Calculated properties

Within r²SCAN+D3(BJ), P substituting for Se (site 4 of 6) in ZrSn4S4Se6 in P3m1 (1 in 18) is found to have a lattice constant a of 3.743 Å, a lattice constant c of 30.62 Å, a mean distance from the doped site to its 3 nearest neighbours of 2.612 Å and a change in volume per atom of -0.312 %.